{"compound": "K2FeO(PO4)", "space_group": "P21", "method": "r²SCAN+U", "maximum local magnetic moment [Bohr magnetons]": 3.70, "net magnetization [T]": 0.00, "energy gain of the FM state over the most stable alternative spin configuration [meV per magnetic atom]": -204.3}
{"compound": "CoPdF4", "space_group": "P21/c", "method": "r²SCAN+U", "maximum local magnetic moment [Bohr magnetons]": 2.63, "net magnetization [T]": 0.00, "energy gain of the FM state over the most stable alternative spin configuration [meV per magnetic atom]": -41}
{"compound": "VBr3", "space_group": "Ama2", "method": "r²SCAN+U+rVV10", "maximum local magnetic moment [Bohr magnetons]": 1.87, "net magnetization [T]": 0.22, "energy gain of the FM state over the most stable alternative spin configuration [meV per magnetic atom]": 4}
{"compound": "EuTaO2N", "space_group": "P4/mbm", "method": "r²SCAN", "remark": "the magnetic order is undecided", "maximum local magnetic moment [Bohr magnetons]": 6.60, "net magnetization [T]": 0.00, "absolute spin polarisation at the Fermi level [%]": 0.0, "energy gain of the FM state over the most stable alternative spin configuration [meV per magnetic atom]": -1}
{"compound": "CoBeAl", "space_group": "I4mm", "method": "r²SCAN", "remark": "the magnetic order is undecided", "maximum local magnetic moment [Bohr magnetons]": 0.47, "net magnetization [T]": 0.13, "absolute spin polarisation at the Fermi level [%]": 47, "energy gain of the FM state over the most stable alternative spin configuration [meV per magnetic atom]": 1}
{"compound": "Cs2BeMn2Te4", "space_group": "P42/nnm", "method": "r²SCAN+rVV10", "maximum local magnetic moment [Bohr magnetons]": 4.26, "net magnetization [T]": 0.00, "energy gain of the FM state over the most stable alternative spin configuration [meV per magnetic atom]": -94}
{"compound": "AgNi2Cl7", "space_group": "P2/c", "method": "r²SCAN", "maximum local magnetic moment [Bohr magnetons]": 1.59, "net magnetization [T]": 0.09, "energy gain of the FM state over the most stable alternative spin configuration [meV per magnetic atom]": -5}
{"compound": "Mn6Be7", "space_group": "R-3m", "method": "r²SCAN", "maximum local magnetic moment [Bohr magnetons]": 3.28, "net magnetization [T]": 0.00, "absolute spin polarisation at the Fermi level [%]": 0.0, "energy gain of the FM state over the most stable alternative spin configuration [meV per magnetic atom]": -210}